r2SCAN+rVV10 run on antimony telluride (0001) [R-3m] on bismuth vanadate (010) [C2/c] finished: ideal work of separation (W_sep) = 0.322 J/m^2, smallest cross-interface atomic separation = 3.12 angstrom, interfacial dipole energy = -0.486 eV
r2SCAN+rVV10 run on scandium monosulfide (100) [Fm-3m] on Ti2AlC(0001) [P6_3/mmc] finished: ideal work of separation (W_sep) = 2.58 J/m^2, smallest cross-interface atomic separation = 2.54 angstrom, contact potential difference Φ(film) − Φ(substrate) = -2.03 eV